Computed values

r2SCAN+U run on copper vanadium oxide CuV2O6 (P-1) finished: Young's modulus = 74 GPa
derived from AMSET without the carriers' screening of phonons (r2SCAN's bands fitted to HSE06's, with spin-orbit coupling), and from the phonons' Boltzmann equation (r2SCAN+rVV10) run on strontium calcium phosphide Sr2CaP2 (Cmc2_1) finished: peak figure of merit with electrons at 600 K for the lattice scaled from 300 K = 0.16
r2SCAN+U run on lithium manganese tin oxide LiMnSnO4 (Imma) finished: density = 5.03 g/cm³, energy above competing phases = 39 meV/atom
r²SCAN run on holmium boride HoB6 (Pm-3m) finished: volume = 9.7 Å³/atom
r²SCAN run on MgAl2S4 (Pnma) finished: reflectance at 58.4 nm by TDDFT = 10.8 %, reflectance at 30.4 nm by TDDFT = 0.22 %, depth of absorption at 58.4 nm by TDDFT = 22.0 nm, depth of absorption at 30.4 nm by TDDFT = 376.6 nm
r2SCAN+rVV10 run on alpha-V2O5 (Pmmn) finished: density = 3.50 g/cm³, energy above competing phases = 13 meV/atom, cohesive energy = 5.94 eV/atom [experimental value: density = 3.357 g/cm³, cohesive energy = 3802 kJ/mol (orthorhombic, atomization energy at 0 K)]
r2SCAN+rVV10 run on Bi3SbTe2 (C2/c) finished: magnetic moment = 0.00 μB/atom
r2SCAN+rVV10 run on barium indium arsenide Ba3InAs3 (Pnma) finished: calculated band gap = 0.75 eV